{"compound": "Ca2Ga2SiO6(OH)2", "space_group": "I-42m", "method": "DFT (r2SCAN)", "band edge's slope at 300 K (conduction edge at a fixed lattice) [meV/K]": -0.41, "band edge's zero point shift (conduction edge at a fixed lattice) [meV]": -225, "band edge's shift at 300 K (conduction edge at a fixed lattice) [meV]": -293}